Simulation summary

compound	system	method	remark	result
decomposition CH3C(CH2)CH3* → CH3C(CH)CH3* + H* over Al-terminated γ-TiAl(110)	-	rev-vdW-DF2	this method missed its lab check	forward activation barrier from the adsorbed reactant 0.77 eV; transition-state energy relative to the gas-phase reactant 0.25 eV
TiI* → Ti* + I* step on the mixed N–Ti-terminated TiN(100) slab	-	rev-vdW-DF2	this method missed its lab check; the top lies below the separated reactants or products	forward activation barrier from the adsorbed reactant 0.83 eV
reaction Ru(C6H6)(chd)* → Ru(C6H6)* + chd* on Ru/Si-terminated CsCl-type RuSi(110)	chd: 1,3-cyclohexadiene	optB88-vdW//rev-vdW-DF2	the same calculation in rev-vdW-DF2 missed its lab check; only an estimate, as no saddle converged	forward activation barrier from the adsorbed reactant 2.91 eV; transition-state energy relative to the gas-phase reactant 2.00 eV
SiHN(CH3)2* dissociation to N(CH3)2* + SiH* on NbSi2(10-12)-Si	-	r2SCAN+rVV10//rev-vdW-DF2	the same calculation in rev-vdW-DF2 missed its lab check; the barrier may be too low, as DFT didn't follow the whole path	forward activation barrier from the adsorbed reactant 0.33 eV